First-principles data

With phonons at Γ and the response to a field (r2SCAN), we obtain for In4Sb2Se9 (space group P-3c1) a static permittivity, as AMSET was given it of 43.5 and a polar phonon's effective energy of 20 meV. Calculations on Tl2BiSbTe4 (space group P2/m) with phonons at Γ and the response to a field (r2SCAN+rVV10) yield a static permittivity, as AMSET was given it of 151.7 and a polar phonon's effective energy of 14 meV.